When AlCaGdO4 (I4/mmm) is measured, the refractive index is 1.916 (at 1060 nm).
Task: estimate the r2SCAN shifted to the HSE06 gap result for AlCaGdO<sub>4</sub> (I4mm, No. 107).
Answer: RI (long-wavelength limit) 1.93, high-frequency dielectric constant 3.71, 589 nm refractive index 1.95, long-wavelength Δn 0.034, optical birefringence at 589 nm 0.035 and constringence 48

Q: What does DFT-r2SCAN give for CdZn4Se5 (I-4m2)?
A: The cadmium 4d occupation number per atom is 10, the VBM-referenced center of mass of the occupied Cd 4d partial DOS is -8.01 eV, the zinc 3d occupation number per atom is 10, the VBM-referenced center of mass of the occupied Zn 3d partial DOS is -6.40 eV, the selenium 4p occupation number per atom is 5.2 and the VBM-referenced center of mass of the occupied Se 4p partial DOS is -2.39 eV.

Task: estimate the DFT-r2SCAN result for Ag2AuSnS4 (I-42m).
Answer: Fermi-level DOS including spin-orbit effects 0.70 per eV per atom

Q: What does DFT-r2SCAN give for GaNa<sub>3</sub>O<sub>8</sub>P<sub>2</sub> (P-1, No. 2)?
A: The mean Bader charge on sodium atoms is 0.90 e, the mean Bader charge on gallium atoms is 2.06 e, the mean Bader charge on phosphorus atoms is 3.87 e and the mean Bader charge on oxygen atoms is -1.56 e.

Q: What does r2SCAN+U+rVV10 give for manganese aluminum chloride (MnAlCl6) (C2)?
A: The computed minimum direct band gap is 0.51 eV.

Task: estimate the r2SCAN with spin–orbit coupling result for H<sub>8</sub>IrLaNa<sub>2</sub> (P-3m1, No. 164).
Answer: spin splitting of the valence band 0.00 meV, coefficient α of the SOC-induced valence-band spin splitting 0.00 eV Å, CB spin splitting 0.00 meV and SOC-induced spin-splitting parameter α (conduction band) 0.00 eV Å

Q: What does DFT-r2SCAN give for the Mössbauer signal from 119Sn nuclei in Fr<sub>2</sub>MgSn (Cmcm, No. 63)?
A: The Sn Mössbauer isomer shift with respect to CaSnO<sub>3</sub> or SnO<sub>2</sub> is 2.11 mm/s, the quadrupole splitting (QS) at the Sn site is 0.32 mm/s, the EFG V<sub>zz</sub> (Sn) is -3.46 ×10²¹ V/m² and the tin electric field gradient (EFG) asymmetry parameter is 0.91.

Task: estimate the DFT-r2SCAN result for Ba<sub>5</sub>Ga<sub>2</sub>Ge (I4/mcm, No. 140).
Answer: V/N 39.1 A^3/atom

Task: estimate the r2SCAN+U+rVV10 result for Br<sub>8</sub>Fe<sub>2</sub>PdTl (Cm, No. 8).
Answer: V/N 30.2 A^3/atom

Task: estimate the r2SCAN+U+rVV10 shifted to the HSE06 gap result for Cl<sub>5</sub>LiMnTl<sub>2</sub> (Cmc2<sub>1</sub>, No. 36).
Answer: a-axis refractive index at 589 nm 2.03, index of refraction along b at a wavelength of 589 nm 2.01 and index of refraction along c at a wavelength of 589 nm 1.99

Task: estimate the DFT-r2SCAN result for the Mössbauer signal from 193Ir nuclei in Ir<sub>2</sub>MgSr<sub>2</sub> (C2/c, No. 15).
Answer: isomeric shift of iridium referred to Ir metal 1.68 mm/s

Q: What does DFT-r2SCAN give for NaO<sub>2</sub>Y (C2/c, No. 15)?
A: The C46 is -9.7 GPa.

Task: estimate the r2SCAN+U result for cavoite (CaO<sub>7</sub>V<sub>3</sub>).
Answer: largest sphere-integrated spin magnetisation 0.71 μ_B, average spin splitting in the highest 1 eV of occupied states 0.001 eV and mean spin splitting ⟨ΔE<sub>s</sub>⟩ of the empty bands (lowest 1 eV) 0.003 eV

Task: estimate the r2SCAN+U result for ScVSbO6 (C2/c).
Answer: effective mass of conduction electrons along a direction inclined 5° to the reciprocal lattice vector a* 1.5 m₀, electron effective mass m<sub>e</sub>* at 5° from c 8.5 m₀ and m<sub>e</sub>*[010] 14 m₀

Task: estimate the r2SCAN+rVV10 result for AmBaCl<sub>6</sub> (R-3, No. 148).
Answer: E<sub>coh</sub> 3.86 eV atom⁻¹, D<sub>calc</sub> 3.90 g/cm^3 and formation enthalpy with spin-orbit coupling -2.299 eV atom⁻¹

Q: What does DFT-r2SCAN give for CsKLi<sub>12</sub>Na<sub>2</sub>O<sub>16</sub>Si<sub>4</sub> (I4/m, No. 87)?
A: The absolute value of eQV_zz/h at the potassium nucleus is 3.31 MHz, the highest K NQR frequency is 1.66 MHz, the EFG V<sub>zz</sub> (Na) is -0.42 ×10²¹ V/m², the sodium electric field gradient (EFG) asymmetry parameter is 0.00, the absolute value of eQV_zz/h at the sodium nucleus is 1.05 MHz and the highest Na NQR frequency is 0.523 MHz.

Q: What does GW (G0W0 from r2SCAN) give for NiO<sub>6</sub>Ta<sub>2</sub> (P4<sub>2</sub>/mnm, No. 136)?
A: The computed electronic band gap is 3.96 eV.

Task: estimate the DFT-r2SCAN result for ZrPd2Ag (Pmmn).
Answer: CIELAB lightness 76, CIELAB red-green coordinate a* -1, color parameter b* -2 and C* value in CIELAB color space 2

Q: What does DFT-r2SCAN give for Fe<sub>3</sub>Pt<sub>2</sub>Rh<sub>3</sub> (Pmmm, No. 47)?
A: The Fe-3d N(E<sub>F</sub>) per eV per Fe atom is 0.48, the Rh-4d N(E<sub>F</sub>) per eV per Rh atom is 0.80 and the Pt-5d N(E<sub>F</sub>) per eV per Pt atom is 0.37.

Q: What does r2SCAN+U give for Cu<sub>2</sub>O<sub>8</sub>SmSr<sub>2</sub>Ta (P4/mmm, No. 123)?
A: The V/N is 12.7 A^3/atom.

Task: estimate the DFT-r2SCAN result for Fe<sub>6</sub>GeSi (P4/mmm, No. 123).
Answer: bulk modulus 170 GPa

Q: What does DFT-r2SCAN give for Ge<sub>3</sub>La<sub>2</sub>Rh<sub>4</sub>Y (P-4m2, No. 115)?
A: The interband contribution to ε<sub>2</sub> at 0.5 eV is 42, the interband contribution to ε<sub>2</sub> at 0.75 eV is 38, the interband contribution to ε<sub>2</sub> at 1 eV is 30, the interband contribution to ε<sub>2</sub> at 1.25 eV is 20, the interband contribution to ε<sub>2</sub> at 1.5 eV is 16 and the interband contribution to ε<sub>2</sub> at 2 eV is 19.

Task: estimate the DFT-HSE06 result for FNa<sub>3</sub>S (Pnma, No. 62).
Answer: computed minimum direct band gap 3.70 eV and bandgap calculated with spin–orbit coupling (SOC) 3.65 eV

Task: estimate the DFT-r2SCAN result for N<sub>2</sub>OZr<sub>2</sub> (I4/mmm, No. 139).
Answer: absolute value of eQV_zz/h at the oxygen nucleus 0.078 MHz, highest O NQR frequency 0.023 MHz, EFG V<sub>zz</sub> (N) -0.008 ×10²¹ V/m², nitrogen electric field gradient (EFG) asymmetry parameter 0.00, absolute value of eQV_zz/h at the nitrogen nucleus 0.0042 MHz and highest N NQR frequency 0.0031 MHz

Q: What does DFT-r2SCAN give for Zr3Pd2CuAl3 (P-62m)?
A: The mean Bader charge on zirconium atoms is 1.58 e, the mean Bader charge on palladium atoms is -2.29 e, the mean Bader charge on copper atoms is -2.59 e and the mean Bader charge on aluminum atoms is 0.81 e.

Q: What does DFT-r2SCAN give for GeMnNiRh (I-4m2, No. 119)?
A: The manganese 3d occupation number per atom is 5.6, the band center ε_3d − E<sub>F</sub> of occupied Mn states is -2.98 eV, the nickel 3d occupation number per atom is 8.9, the band center ε_3d − E<sub>F</sub> of occupied Ni states is -2.26 eV, the rhodium 4d occupation number per atom is 8.5 and the band center ε_4d − E<sub>F</sub> of occupied Rh states is -3.21 eV.

Measurements on Fe2N (phase not stated) find a formation enthalpy of -3.8 kJ/mol (298 K).
Task: estimate the DFT-r2SCAN result for Fe<sub>2</sub>N (P-1, No. 2).
Answer: formation energy -0.02 eV atom⁻¹

Q: What does r2SCAN shifted to the HSE06 gap give for F<sub>8</sub>HgLi<sub>2</sub>Mg (Cmmm, No. 65)?
A: The RI (long-wavelength limit) is 2.29, the high-frequency dielectric constant is 5.22, the 589 nm refractive index is 3.71, the long-wavelength Δn is 0.195, the optical birefringence at 589 nm is 3.673 and the threshold energy for direct absorption of 1 per micrometer is 1.60 eV.

Q: What does r2SCAN+rVV10 give for ClNPa (Pmmn, No. 59)?
A: The magnetization M is 0.33 μB/atom.

Q: What does DFT-r2SCAN give for GaNi<sub>4</sub>Zn (C2/m, No. 12)?
A: The electronic DOS at the Fermi energy is 0.65 per eV per atom.

Q: What does DFT-r2SCAN give for CoPt2Al4 (R-3m)?
A: The V/N is 14.7 A^3/atom.

Task: estimate the DFT-r2SCAN result for InSi<sub>2</sub>Y<sub>2</sub> (Pbam, No. 55).
Answer: average QTAIM atomic volume of Y 16.6 Å³, average QTAIM atomic volume of In 29.4 Å³ and average QTAIM atomic volume of Si 23.8 Å³